Compound; System; Functional; Remark; Valence-band maximum (VBM) position vs. that of the WZ film, with energies lined up at the anions [eV]; Conduction band offset (this phase's CBM minus the wurtzite film's, aligned on the anions) [eV]
layered hexagonal (held flat) AlN with Mg on 16.7% of the cation sites and Ti on 16.7% of the cation sites; clamped to the wurtzite phase's (0001) plane at -3% biaxial strain, one quasi-random Al32Mg8Ti8N48 cell; HSE06 on r2SCAN+rVV10 geometries; not checked against measurements; 0.77; -0.22